Simulation summary

Within HISS, Ca3Ag6SnSi5 in Fmm2 (remark: doubtful: it includes the strain energy of another functional's geometry) is found to have an enthalpy of mixing ΔH_mix from the I4/mmm end members CaAg2Si2 and CaAg2Sn2 of 16.05 meV/atom.